Within r2SCAN+D3(BJ)-ATM, LaCu2Bi2S2O4 in I4/mmm is found to have a density of states within about 0.4 eV of the Fermi level of 0.357 states/eV per atom.
Within optPBE-vdW, a neutral vacant O site (site 4 of 10) in monoclinic Mg2HfTi3O10 in No. 8 (supercell size: 48 atoms) is found to have a calculated widest gap near the Fermi level of 2.484 eV and a calculated gap between filled and empty levels of 0.394 eV.
A (010) film of SrYAuSe3 (about 8 Å thick (on the ordered crystal's own axes), with Te for the outermost Se) was studied in LDA, where its electron affinity equals 4.26 eV.
Within r2SCAN, the (110) surface plane of monoclinic V3W6Cr2 in No. 12 (4.2 Å slab) is found to have a mean distance to the nearest neighbour of 2.403 Å, a distance between the film's outermost nuclei of 2.700 Å and a shortest distance between two atoms of 2.299 Å.
monoclinic CaTl2Br4 in No. 12 was studied in PBEsol, where its transverse speed of sound in a polycrystal equals 1.186 km/s and its elastic Debye temperature equals 122.0 K.
Within MACE-MPA-0 (machine-learned potential), a neutral Ba vacancy in BaMgAg in I4/mmm (30-atom cell, from the pure elements) is found to have a formation energy of 1.53 eV.
A neutral Si-on-Cu antisite in ErCuSi in P63/mmc (24-atom cell) was studied in PBEsol (remark: doubtful), where its net spin moment of the cell equals 20.82 μB.
The (100) surface of NbNiGe in Pnma (12.5 Å film) was studied in LDA (remark: doubtful: it includes the strain energy of another functional's geometry), where its surface energy equals 3.12 J/m².
MoBiF6 in R-3 was studied in LDA, where its largest spin moment on one atom equals 2.859 μB.
Within evGW0@r2SCAN, Sr at the Ba position in double perovskite Ba2InTaO6 (on 1 of 8 sublattice sites) is found to have a calculated widest gap near the Fermi level of 6.306 eV and a calculated gap between filled and empty levels of 6.306 eV.
Within MS-PBEl, the (001) surface of TiPd8 in I4/mmm (7.7 Å film) is found to have a work function of 4.64 eV.
Within PET-MAD-S 1.6 (machine-learned potential), Ga substituting for Sn in SnGe3Se3Te in R3m (1 in 4) is found to have a substitution energy of 0.04 eV.
Mn at the Bi position in monoclinic Au6Sn2Bi in No. 15 (on 1 of 4 sublattice sites) was studied in PBEsol, where its substitution energy equals 0.64 eV.
monoclinic ordered Ru2Si2.25Ge0.75 in No. 5 was studied in TPSSh (remark: doubtful: it includes the strain energy of another functional's geometry), where its energy of mixing from Ru2Ge3 and Ru2Si3 in the P-4c2 structure equals 20.13 meV/atom.
Au2Rh2Ge2Se7S in Cm was studied in evGW0@r2SCAN, where its calculated band gap equals 0.69 eV.
A neutral Se-on-Y antisite defect (next to 3 S and 3 Se) in triclinic Y6Se2S3 in No. 2 (33-atom cell, μi = μi(pure element)) was studied in r2SCAN, where its formation energy equals 2.59 eV.
The (010) surface plane of monoclinic ZnAl3 in No. 12 (5.6 Å slab) was studied in PBEsol, where its work function equals 4.31 eV.
Within r2SCAN, a neutral Ge vacancy (6-fold site) in SrNiGe3 in I4mm (25-atom cell) is found to have a density of states within about 0.4 eV of the Fermi level of 0.373 states/eV per atom.
Neutral interstitial Ag in tetragonal Au2Ag in No. 141 (supercell size: 24 atoms) was studied in AM05, where its density of states within about 0.4 eV of the Fermi level equals 0.285 states/eV per atom.
The (010) surface of Ga5PAs3Sb in Cm (8.1 Å film) was studied in r2SCAN, where its ionization energy equals 5.16 eV.
Within r2SCAN, the (100) surface plane of tetragonal HfMn2P2 in No. 139 (7.6 Å slab) (remark: doubtful) is found to have a magnetic moment of 0.39 μB per atom.
An ultrathin sheet of rhombohedral InGaSTe in No. 160 (2 monolayers) was studied in PET-MAD-S 1.6+D3(BJ) (machine-learned potential), where its cleavage energy equals 0.34 J/m².
Within r2SCAN, Sc at the Ti position in a sheet of HfZrTi2S8 (on 1 of 6 sublattice sites) is found to have a lattice constant a of 3.568 Å, a lattice constant b of 12.33 Å, a height between the outermost atoms of 2.970 Å, a mean distance from the doped site to its 6 nearest neighbours of 2.569 Å and a change in area per atom of 0.403 %.
Within PBEsol, Al at the Sn position in tetragonal MgSc2Sn in No. 123 (on 1 of 8 sublattice sites) is found to have a density of states within about 0.4 eV of the Fermi level of 0.932 states/eV per atom.